DFT results

Within r2SCAN+rVV10, Nb$_{2}$F$_{5}$ in Im$\bar{3}$m (remark: or more) is found to have a m*$_{e}$ along the lightest axis of 50.00 m_e and an electron effective mass in the heaviest direction of 50 m_e.